DFT-HSE06 run on Sr₃Co₂TiO₉ [C2] finished: calculated band gap in one spin channel = 1.79 eV